Crystal & Symmetry & Functional & Result \\
\hline
C$_{15}$H$_{15}$Br$_{2}$Cu$_{2}$N$_{3}$O$_{3}$ & #2 & r2SCAN+rVV10 shifted to the HSE06 gap & refractive index at long wavelengths 1.89; electronic permittivity 3.58; refractive index at 589 nm 2.06; birefringence at long wavelengths 0.378; birefringence at 589 nm 0.620; onset of direct absorption at 1 per μm 2.30 eV \\
O$_{6}$Se$_{2}$SrTl$_{2}$ & #12 & r2SCAN+rVV10 shifted to the HSE06 gap & refractive index at long wavelengths 2.01; electronic permittivity 4.03; refractive index at 589 nm 2.07; birefringence at long wavelengths 0.131; birefringence at 589 nm 0.136; Abbe number 21 \\